Compound; Space group; Case; Functional; Remark; Result
Ba₃Ag₂Sn₂; -; film with its surfaces parallel to the (001) planes, around 8 Å in thickness, indices relative to the ordered structure's axes, outermost Sn exchanged for In; DFT (PBEsol); -; workfunction 2.59 eV
Cs2CaMnF6; Fm-3m; O substituting for F, 1 in 18; r2SCAN meta-GGA; -; "net spin magnetisation per cell 14 μ_B; maximum local spin moment 4.446 μ_B"
trigonal GeSi₁₁; P31m, trigonal; -; mBEEF; -; "computed largest eigenvalue gap in the neighborhood of the Fermi level 0.852 eV; computed energy gap between occupied and unoccupied states 0.852 eV"
trigonal Ru₄IrCo₅; P3m1, trigonal; -; r2SCAN meta-GGA; doubtful: it includes the strain energy of another functional's geometry; ΔEf 0.10 eV/atom